We ran r2SCAN on magnesium diarsenate (Mg2As2O7) (space group No. 12) (on the lattice of Mg2Ta2O7) (remark: doubtful) and found that its directionally averaged hole effective mass (harmonic mean) is 1.879 mₑ.
We ran HSE06 on CaPdSi3 (space group No. 65) (on the lattice of CaNiSi3) and found that its calculated band gap E_g is 0.0 eV.
When PtFe5 (space group No. 12) (spins ferromagnetic) is calculated with EV93, the magnetization M is 2.3 Bohr magnetons per atom.
When In2AlPAs2 (space group No. 6) (-1% uniaxial strain along [001]) is calculated with PBEsol, the directionally averaged hole effective mass (harmonic mean) is 0.101 mₑ, the strain energy E_s is 0.848 meV/atom and the applied uniaxial stress (σ > 0 for tension) is -1.055 GPa.